DFT results

Task: estimate the GFN1-xTB (tight binding) result for hcp Ru (space group P63/mmc) (-1.2% biaxial strain in the (11-20) plane) (remark: without LO-TO splitting).
Answer: ω_max(Γ) 229 cm⁻¹

Task: estimate the SevenNet-l3i5 (machine-learned potential) result for PbZnLa₆C₂ (space group P4/mmm) (remark: without LO-TO splitting).
Answer: ω_max(Γ) 325 cm⁻¹